Computed values

Zr₁₀CoSb₅ (space group I422) / r²SCAN / per-atom electron population of the occupied Sb(5p) states: 3.6 / antimony 5p band centre (filled states only, Fermi level at zero): -3.72 eV
TlEu₂S₃ (space group P3̄m1) / r²SCAN+rVV10 / size of the spin moment per europium atom with spin-orbit interaction included: 6.46 μ_B
CeIn₂ (space group Imma) / r²SCAN / imaginary dielectric function ε2 (interband only) at 3 eV: 15 / imaginary dielectric function ε2 (interband only) at 5 eV: 7.9
PuIn₃ (space group Pm3̄m) / r²SCAN / CIE L*: 86 / redness (a*): 0.00 / CIELAB b*: 3 / C*ab: 3
Ag₄As (space group I4/m) / r²SCAN / electric field gradient Vzz at Ag: 0.78 ×10²¹ V/m² / η of the EFG at Ag: 0.83 / electric field gradient Vzz at As: -1.56 ×10²¹ V/m² / η of the EFG at As: 0.00 / magnitude of the As quadrupole coupling constant: 11.7 MHz / highest-frequency As NQR line: 5.86 MHz
W₃MoTe₂Se₆ (space group P6̄m2) / r²SCAN+rVV10 shifted to the HSE06 gap / n(0): 3.64 / ε∞: 13.2 / refractive index at 589 nm: 4.19 / birefringence Δn at long wavelengths: 0.751 / birefringence at 589 nm: 0.988 / direct absorption onset at α = 1 μm⁻¹: 1.49 eV
Y₂PtCu₃Ga₄ (space group P4̄m2) / r²SCAN / mean Bader charge on yttrium atoms: 1.75 e / mean Bader charge on platinum atoms: -1.34 e / mean Bader charge on copper atoms: -0.57 e / mean Bader charge on gallium atoms: -0.11 e
YIr₆Si₄ (space group P6̄m2) / r²SCAN / electric field gradient Vzz at Y: -5.61 ×10²¹ V/m² / η of the EFG at Y: 0.00